Simulation summary

When an In atom (with a share of the trapped electrons; neighbours O at 2.15, 2.15, 2.22, 2.23 and 2.50 Å; nearest metal In at 2.98 Å; 2.0 Å from the defect) at an O vacancy holding one H (charge -1; as H on metal; the missing O was bonded to 2 Ga and 1 Zn; nearest metals In at 2.0 Å, In at 2.1 Å, In at 2.4 Å, Ga at 2.8 Å and Ga at 3.5 Å) in amorphous InGaZnO4 is calculated with r2SCAN ΔSCF (remark: not checked against measurements; a learned potential made the glass; it may ionize in a larger cell; metals trap two of the electrons, and in HSE06 such forms are almost never as stable as charge +1; without the cell's charged background, about 0.2 eV higher per unit of positive charge), the XPS chemical shift ΔEb of the In 3d level relative to its mean in the defect-free film is -0.43 eV.